With DFT-r2SCAN, we obtain for ordered Mg0.25Zn0.75Au (No. 166) a root-mean-square Fermi velocity of 13.90 10⁵ m/s.

With DFT-r2SCAN, we obtain for MgTaC2 (No. 166) a root-mean-square Fermi velocity of 5.76 10⁵ m/s, a plasma frequency along a of 5.82 eV, a plasma frequency along b of 5.82 eV and a plasma frequency along c of 3.51 eV.

Calculations on Ta2In2CS2 (R-3m) with DFT-r2SCAN yield a root-mean-square Fermi velocity of 8.73 10⁵ m/s, a plasma frequency along a of 6.54 eV, a plasma frequency along b of 6.54 eV and a plasma frequency along c of 2.69 eV.

With DFT-r2SCAN, we obtain for L12 Pd3Sn a root-mean-square Fermi velocity of 3.81 10⁵ m/s, a plasma frequency along a of 2.21 eV, a plasma frequency along b of 2.21 eV and a plasma frequency along c of 2.21 eV.

Calculations on Zr2GaN (No. 194) with DFT-r2SCAN yield a root-mean-square Fermi velocity of 5.36 10⁵ m/s, a plasma frequency along a of 4.16 eV, a plasma frequency along b of 4.16 eV and a plasma frequency along c of 3.42 eV.

Calculations on Ti4Mo3 (No. 148) with DFT-r2SCAN yield a root-mean-square Fermi velocity of 2.25 10⁵ m/s, a plasma frequency along a of 3.28 eV, a plasma frequency along b of 3.28 eV and a plasma frequency along c of 2.63 eV.

With DFT-r2SCAN, we obtain for Po3Te2 (No. 166) a root-mean-square Fermi velocity of 14.52 10⁵ m/s, a plasma frequency along a of 9.88 eV, a plasma frequency along b of 9.88 eV and a plasma frequency along c of 8.33 eV.

With DFT-r2SCAN, we obtain for KSr3Ti2Ta2O12 (R-3m) a root-mean-square Fermi velocity of 3.61 10⁵ m/s.